Calculated properties

compound  space group  case  measured  theory  result
LiMg4BN4  P4/mmm  temperature: 300, grain: 20  -  Boltzmann equation in PET-MAD, on a structure that the potential relaxed and DFT didn't  mean LTC at 300 K (phonon Boltzmann equation, machine-learned force field) 29.78 W/mK; MLIP-BTE lattice thermal conductivity κL in the best-conducting direction at 300 K 34.52 W/mK; MLIP-BTE phonon thermal conductivity at 300 K, minimised over all directions 20.28 W/mK; κph anisotropy ratio (max/min, 300 K, MLFF + BTE) 1.70; MLIP-BTE average κ_lat at 300 K with no isotope scattering 31.14 W/mK; avg. phonon linewidth/frequency (300 K, BTE, ML potential) 1.03 %
Rh2Ir  I41/amd  -  -  DFT-r2SCAN  enthalpy of formation -0.01 eV per atom
KTlBaZn2Si2Te8  P222  -  -  DFT-HSE06  average volume per atom 33.4 A^3/atom
ordered In0.5Al0.5Sb  I-42d  carriers: holes  -  full matrix elements in PBEsol, on HSE06's bands  mobility of holes computed using the full matrix elements 490 cm2/V·s
AlB4P4N  R3m  -  -  DFT-r2SCAN  bulk modulus B 172 GPa
TiNb4MoSn2  P-4m2  -  -  DFT-r2SCAN  bulk modulus B 170 GPa
Mg2Pt3O8  R-3m  -  -  DFT-r2SCAN  average volume per atom 11.8 A^3/atom
SC16 GaAs  Pa-3  -  -  r2SCAN+rVV10  magnetic moment per atom 0.00 Bohr magnetons per atom
ordered Hf0.5Zr0.5O2  I-4m2  -  -  DFT-HSE06  calculated smallest valence-to-conduction band separation at the same k-point 5.60 eV
Sc3P2Te  P63/mmc  spin-orbit: if heavy  -  the Boltzmann equation for a metal (r2SCAN, scaled by Ziman's formula, with PBEsol's spin-orbit correction)  phonon-limited resistivity at 77 K from the Ziman formula (r2SCAN, including any spin-orbit correction) 1.72 μΩ cm
WMo2Tc(311) surface  Fm-3m  -  -  DFT-r2SCAN  electron work function 4.06 eV
stannite Cu2ZnSiSe4  -  -  -  DFT-r2SCAN  shear elastic modulus 31 GPa; elastic modulus (E) 82 GPa
Y2Ni2O7  Fd-3m  -  -  Boltzmann equation in r2SCAN+U  coherence fraction κC/κL at 300 K (r2SCAN+U, BTE) 5.48 %; ratio of maximum to minimum directional lattice thermal conductivity at 300 K from the Boltzmann transport equation with r2SCAN+U 1.00; lattice thermal conductivity along the least conductive direction at 300 K (BTE, r2SCAN+U) 10.76 W/mK; mean phonon Γ/ω (r2SCAN+U, 300 K) 1.5 %; average κ_lat (r2SCAN+U, 300 K) 10.76 W/mK
YAP (YAlO3)  -  -  linear thermal expansion coefficient 9 10⁻⁶/K (perovskite, single crystal)  DFT-r2SCAN  fraction of the positive contribution to thermal expansion canceled by modes with negative Grüneisen parameters at 300 K (r2SCAN) 0.00 %; orientationally averaged coefficient of linear thermal expansion αL at 300 K from fully quasiharmonic r²SCAN calculations 7.1 10⁻⁶/K
Al2N3H3  Cmc21  -  -  r2SCAN, of the electrons alone, at long wavelengths  linear birefringence 0.034; real part of the refractive index 1.836
Co2P  Pnma  (110) surface  -  DFT-r2SCAN  surface energy per unit area 1.97 J/m2